Calculated properties

Compound  Case  Method  Remark  Ir 4f7/2 core-level binding energy relative to EF (calibrated against one experimental peak) [eV]  Ir 4f7/2 relative binding energy (substrate line set to zero) [eV]  Ir 4f7/2 initial-state shift vs. the substrate line [eV]  ΔBE_final(Ir 4f7/2) vs. substrate peak [eV]
bare Ir(111)  surface Ir atom (bonded to 9 Ir, and to B of the adsorbate; 0.1 Å above the adsorbate-free surface's top heavy atom) beside reacted BH3 (split into BH (on Ir) and 2 × H (on Ir)), coverage 0.98 per nm²  r2SCAN ΔSCF on r2SCAN+rVV10 geometries  its lab check passed, but had no case like this; other products may be lower  60.40  -0.41  -0.49  0.08